Simulation summary

crystal  space group  case  experiment  theory  remark  result
BeCd3Te3Se  R3m  -  -  HSE06 hybrid DFT  -  calculated band gap 1.88 eV
Ag2Cu7  Immm, no. 71  (001) face, 12.5 Å film  -  GAM  -  work function Φ 4.03 eV
Hf6Fe2CoN6  Fmmm, no. 69  -  -  GGA-PBEsol  -  D(E) averaged from about 0.4 eV below to about 0.4 eV above EF 0.429 states/eV per atom; near-EF spin polarization -23.85 %; largest atomic spin magnetic moment 0.852 Bohr magnetons; ΔH_mix relative to Hf2CoN2 (I4/mmm) and Hf2FeN2 (I4/mmm) 2.123 meV atom⁻¹
Ag9BS6  P1, no. 1  neutral B on the S site (BS) (site 3 of 6), 32-atom cell, from the pure elements  -  PET-OMat-S+D3(BJ) (machine-learned potential)  -  ΔEf 2.71 eV
Au8AgZn6  -  (0001) slab, about 11 Å thick (on the ordered crystal's own axes), with Pd for the outermost Au  -  r2SCAN meta-GGA  doubtful: the k-mesh, or the interpolation on it, may be too coarse  work function Φ 4.68 eV
Cd5S3Te2  R3m, no. 160  (11-20) face, 6.4 Å film  -  HISS  -  ionisation energy 6.28 eV
NaCrF6  R-3  -  -  PBEsol+DMFT  -  largest long-lived d-shell local moment in the paramagnetic state 1.014 Bohr magnetons; largest instantaneous d-shell moment m_inst 1.667 Bohr magnetons
Cr3Si-type Nb3Al  -  Cu-on-Nb substitution (CuNb), 1 in 24  -  HSE06 hybrid DFT  doubtful: it includes the strain energy of another functional's geometry  ΔE_sub 0.08 eV
MgZnIn4O8  R3m, no. 160  Cd-on-In substitution (CdIn) (4-fold site), 25% Cd  -  r2SCAN meta-GGA  -  total spin magnetic moment of the cell 1 Bohr magnetons; largest atomic spin magnetic moment 0.174 Bohr magnetons
PdPS  Pbcn  Se substituting for S, 1 in 16  undoped PdPS (Pbcn): optical gap 1.38 eV (single crystal, 298 K, optical transmission)  HISS  -  calculated largest spacing between adjacent energy levels near the Fermi level 2.270 eV; calculated HOMO-LUMO gap 2.270 eV
MnIn2S2Se2  Cm  Bi substituting for Mn, 1 in 4  -  vdW-DF2  -  D(E) averaged from about 0.4 eV below to about 0.4 eV above EF 0.243 states/eV per atom; near-EF spin polarization -5.76 %; total spin magnetic moment of the cell 4.799 Bohr magnetons; largest atomic spin magnetic moment 3.941 Bohr magnetons
Nb5Si3  P63/mcm  Ga substituting for Si, 1 in 12  -  r2SCAN meta-GGA  doubtful: the cells may differ in a second way, such as a distortion that only some of them made, so their differences needn't come from the stated change  ⟨dNN⟩ (dopant site, 11-fold coordination) 2.830 Å
HgCoC4N4S4  I-4, no. 82  -  -  r2SCAN meta-GGA  -  largest atomic spin magnetic moment 2.488 Bohr magnetons
InGa2P2Sb  Imm2  (010) surface, 8.2 Å film  -  DFT-LDA  -  CBM depth below vacuum 4.31 eV
Ni2CuIn2  P-3m1  Mn substituting for Cu, 1 in 6  -  r2SCAN meta-GGA  -  D(E) averaged from about 0.4 eV below to about 0.4 eV above EF 0.536 states/eV per atom; near-EF spin polarization -1.26 %; total spin magnetic moment of the cell 4.429 Bohr magnetons; largest atomic spin magnetic moment 3.954 Bohr magnetons
CaTi2Ga4  I4/mmm, no. 139  -  -  DFT-LDA  -  mean atomic volume 16.6 Å³ per atom